Simulation summary

Compound & System & Theory & Remark & Result \\
\hline
amorphous SiO2 with 4.1 OH per 100 Å² of surface & reaction O-[C4H12NSi]* + Ru(EtCp)2 → O-Ru(EtCp)* + [C4H12NSi]EtCp (Ru(EtCp)2 = bis(ethylcyclopentadienyl)ruthenium) at a full inhibitor layer of bis(dimethylamino)dimethylsilane (bound by SiMe2(NMe2)2 + H* → SiC4H12N* + C2H7N; 2.1 per nm²), less one molecule per cell,, 1.45 nm² cell & optB88-vdW//r2SCAN+rVV10 & not checked against measurements; a higher saddle may lie on the way; an unconfirmed saddle; one patch of a glass that a learned potential made; the reference layer relaxed to a lower form; the slab has a lower form & ΔETS (vs. separated reactants) 2.58 eV; reaction barrier from the adsorbed state 3.87 eV \\
amorphous Si3N4 with 4.3×10¹⁴ cm⁻² NH2 and 4.3×10¹⁴ cm⁻² NH & reaction Mo(CO)6 → Mo(CO)5* + CO at a full inhibitor layer of butanal (bound by butanal → C4H8O*; 0.9 per nm²), 1.16 nm² cell & HSE06-D3(BJ)//r2SCAN+rVV10 & not checked against measurements; its edge-sharing tetrahedra may be unusually reactive; one patch of a glass that a learned potential made; the slab has a lower form & ΔETS (vs. separated reactants) 0.52 eV; reaction barrier from the adsorbed state 1.21 eV; inhibitor-induced shift in transition-state energy (inhibited minus uninhibited surface, each at its best site) 0.03 eV; ΔE_rxn (separated reactants → adsorbed products) -0.17 eV; reaction energy from the separated reactants to the separated products 0.00 eV \\
W(110) (clean surface) & reaction [O]* + HfCp(NMe2)3 → NMe2* + [O]Hf(C5H5)(NMe2)2 (HfCp(NMe2)3 = (cyclopentadienyl)tris(dimethylamido)hafnium) at a full inhibitor layer of butanoic acid (bound by nPrCOOH → C4H7O* + O* + ½ H2; 4.0 per nm²), 1.48 nm² cell & optB88-vdW//r2SCAN+rVV10 & not checked against measurements; from a constrained structure, not a true saddle & ΔETS (vs. separated reactants) 2.88 eV; reaction barrier from the adsorbed state 4.21 eV \\
Co(0001) (clean surface) & reaction Ru(C6H6)(chd) → C12H13Ru* + H* (by C-H scission; Ru(C6H6)(chd) = (benzene)(1,3-cyclohexadiene)ruthenium), 0.84 nm² cell & rev-vdW-DF2//r2SCAN+rVV10 & r2SCAN+rVV10 missed its lab check on barriers; a higher saddle may lie on the way; crowded by its periodic images & ΔETS (vs. separated reactants) -0.81 eV \\